At the LAK on r2SCAN geometries level, an O atom (bonded to 2 In and 2 Zn; 3.60 Å from the defect) at an O vacancy holding one H (charge +1; as H on metal; the missing O was bonded to 3 In and 1 Zn; nearest metals In at 2.3 Å, In at 2.4 Å, In at 2.4 Å, Zn at 2.7 Å and In at 2.9 Å) in amorphous In-Zn oxide (In:Zn = 2:1) (remark: such values missed their lab check; a learned potential made the glass; the structure isn't a minimum in HSE06; includes a lasting rearrangement of the glass; the sign means little, as η is near 1) shows a quadrupole coupling C_Q of ¹⁷O of -2.88 MHz.

According to LAK on r2SCAN geometries, an O atom (bonded to 3 Ga at 1.85 to 2.08 Å) in amorphous In-Ga-Zn oxide (In:Ga:Zn = 1:4:1) (defect-free, quenched sample 6) (remark: such values missed their lab check; a learned potential made the glass) has a quadrupole coupling C_Q of ¹⁷O of 4.99 MHz.

At the HSE06 on r2SCAN geometries level, an O atom (bonded to 2 In and 2 Zn; 3.79 Å from the defect) at an O vacancy holding one H (charge +1; as H on metal; the missing O was bonded to 3 In and 1 Zn; nearest metals In at 2.0 Å, Zn at 2.3 Å, In at 2.4 Å, In at 2.5 Å and Zn at 2.8 Å) in a-In–Ga–Zn–O with cation ratio In:Ga:Zn = 2:1:3 (remark: such values missed their lab check; a learned potential made the glass) shows a quadrupole coupling C_Q of ¹⁷O of 3.46 MHz.

According to HSE06 on r2SCAN geometries, an O atom (bonded to 2 In and 2 Zn; 2.84 Å from the defect) at an O vacancy holding two H (charge +2; as one H on metal and a hydroxyl; the missing O was bonded to 2 In, 1 Ga and 1 Zn; nearest metals In at 2.2 Å, Zn at 2.2 Å, In at 2.3 Å, Ga at 2.3 Å and In at 3.4 Å) in amorphous In-Ga-Zn oxide (In:Ga:Zn = 5:1:3) (remark: such values missed their lab check; a learned potential made the glass; the sign means little, as η is near 1) has a quadrupole coupling C_Q of ¹⁷O of -2.60 MHz.